DFT results

Calculations on the gas-phase dissociative electron attachment e⁻ + GaCl2(NMe3) → GaCl(NMe3)⁻ + Cl with B2GP-PLYP-D3(BJ)//ωB97X-D3(BJ) (remark: not checked against measurements) yield a 0 K thermochemical threshold energy of 2.79 eV.
Calculations on the nitrogen-on-oxygen substitutional defect in amorphous indium-gallium-zinc oxide (In:Ga:Zn molar ratio of 1:3:2) (at the oxygen site bound to gallium at 1.82 and 1.88 Å and to zinc at 1.94 Å before defect formation) with HSE06 (relaxed in HSE06) (remark: a learned potential made the glass; not checked against measurements, and a related check on crystals missed; one site in one model) yield a correlation energy U including structural relaxation of 0.23 eV.
With r2SCAN+rVV10, we obtain for the reaction Mg* + F* + Ga(NMe2)3(g) → Mg(NMe2)* + GaF(NMe2)2(g) at a top Mg atom (originally bonded to 5 F) on MgF₂(110) surface (in-plane supercell area: 1.58 nm2) (remark: not checked against measurements) a ligand uptake energy (negative = exothermic) of 1.76 eV.
With optB88-vdW//rev-vdW-DF2, we obtain for SiBr₄* → SiBr₃* + Br* on the Si-terminated Mo₃Si(110) surface (remark: not checked against measurements) a reaction energy at infinite separation of the adsorbed species of -1.57 eV.
Calculations on gaseous RuH(CO) (name: carbonylhydridoruthenium) with ωB97M-V without VV10//ωB97X-D3(BJ) (remark: not checked against measurements) yield an isotropic static electronic polarizability of 7.74 Å^3.
Calculations on an isolated neutral Mg–Te atom pair (minimum-energy electronic state among those found) with scalar-relativistic r2SCAN yield an E(HOMO) at a distance of 1.2 Å of -6.15 eV, an E(HOMO) at a distance of 1.3 Å of -6.12 eV, an E(HOMO) at a distance of 1.4 Å of -6.12 eV, an E(HOMO) at a distance of 1.5 Å of -6.15 eV, an E(HOMO) at a distance of 1.6 Å of -6.22 eV and an E(HOMO) at a distance of 1.8 Å of -5.73 eV.
With harmonic transition-state theory on optB88-vdW//rev-vdW-DF2, we obtain for CH* + O* → OH* + C* on the Ir(111) surface (remark: the same calculation in rev-vdW-DF2 missed its lab check on barriers) a log10 k_fwd (s⁻¹ per site, unit coverages) at 200 °C of -6.7, a log10 k_fwd (s⁻¹ per site, unit coverages) at 300 °C of -3.2, a log10 k_fwd (s⁻¹ per site, unit coverages) at 400 °C of -0.7 and a log10 of the reverse rate coefficient in s⁻¹ per surface site at 300 °C, for unit coverages of the reacting species of 3.3.
Calculations on perovskite (SrTiO₃)_4 containing 1 Sr-site Na and 1 O-site F (lowest-energy configuration found, zero stress, space group Cm, pseudocubic axes with a ≤ b ≤ c) with r2SCAN+rVV10 (remark: not checked against measurements; the cell is polar, so this may be a frozen ferroelectric's response; omits the quantum motion that keeps real SrTiO3 non-polar; includes local shifts around the defects) yield a polarization P from ionic displacements and formal charges of 16.6 μC cm⁻².
With r²SCAN, we obtain for an O atom (bonded to 1 Ga and 3 Zn at 1.91 to 2.07 Å) in amorphous 1:3:6 indium-gallium-zinc oxide (pristine, quenched model 2) (remark: such values missed their lab check; a learned potential made the glass) an electric quadrupole coupling constant C_Q of the O-17 nucleus of -2.61 MHz and a quadrupolar asymmetry of 0.86.
With r2SCAN+rVV10, we obtain for an unsupported (001) nanosheet comprising 6 cationic layers of t-HfO₂ (P42/nmc) (nitrogen incorporated at both surfaces, 1 × (2 N replacing 3 O) per side in each 25 Å² surface cell, axes of the 3.6 × 3.6 × 5.2 Å cell) (remark: not checked against measurements; the film left that phase as it relaxed, and what it became depends on the search; the k-mesh can miss a band edge) a mean ionization potential (IP) of the top and bottom surfaces of 7.02 eV, an E_ea averaged over the two sides of 3.43 eV and a calculated band-gap energy (counting any surface states) of 3.59 eV.
With PBE0-D3(BJ), we obtain for the gas-phase reaction COF2 → CF2 + O (remark: not checked against measurements) a bond-breaking enthalpy at 298 K of 672.5 kJ/mol and an entropy of reaction at 298 K and 1 bar of 143 J/(mol K).
With r2SCAN+rVV10 on rescaled rev-vdW-DF2 geometries, we obtain for S_Si in δ-Ni₂Si(100) (Ni termination, depth 0.6 Å) (indexed with b < a < c, S off-site after relaxation) (remark: the same calculation in rev-vdW-DF2 missed its lab check on pure metals; the clean slab may be magnetic) a substitution energy of S for Si (S referenced to gas-phase H₂S minus H₂, Si to solid Si) of -0.72 eV.
With DD-r2SCAN, we obtain for S on Si's site next to a vacancy of Si in diamond cubic Si (space group Fd-3m) (net spin 1 μB at charge +1 and 0 μB at charge 0) (remark: the spin is unsure) a configuration coordinate displacement ΔQ for the +1/0 transition of 4.06 amu^½ Å and a largest atom displacement on changing charge state, +1/0 of 0.41 Å.
Calculations on a surface O atom (bonded to H and Si, and to Zr of the adsorbate; 0.3 Å below the adsorbate-free surface's top heavy atom) beside intact adsorbed ZrCl4 on dried amorphous SiO2, with strained, exposed Si and 1.4 free OH per nm² (coverage 0.69 per nm²) with r2SCAN+rVV10 (remark: one small patch, and a learned potential made the glass; the surface is metastable, as it has a lower form; at best metastable, as a reacted form is lower) yield a bond length d(O-H) of 0.97 Å, a bond length d(O-Si) of 1.66 Å and a d(O–Zr_ads) of 2.35 Å.
With HSE06 (partly with r2SCAN force constants) + T-matrix and Boltzmann transport, we obtain for As on O's site in β-Ga2O3 (space group C2/m) (threefold (two tetrahedral Ga neighbors) O site, charge +1, no free-carrier scattering, 1e20 defects/cm³, axes b < c < a) (remark: the same calculation in r2SCAN missed its lab check on dopants that give free carriers; the defect's scattering is probably a little low) a κ_ph (∥ a, 300 K) of 9.72 W/(m K), a lattice thermal conductivity along the b axis at room temperature of 14.9 W/(m K) and a κ_lat normal to the ab plane at room temperature of 13.0 W/(m K).
Calculations on MgCp2 adsorbed on a free monolayer of WSe2 (coverage 0.66 per nm², intact) with r2SCAN+rVV10 yield a slab deformation energy of 0.00 eV, a ΔE_def of the adsorbate of 0.00 eV, an adsorbate-surface interaction energy relative to the deformed fragments of -0.51 eV and a nonlocal vdW term of the adsorption energy of -0.35 eV.